## Sc6As5S (space group C2/m, #12)
r²SCAN results
shear modulus: 65 GPa
Young's modulus: 159 GPa

## Mg3Ni5Pt (space group P6322, #182)
r²SCAN results
shear modulus: 60 GPa
Young's modulus: 159 GPa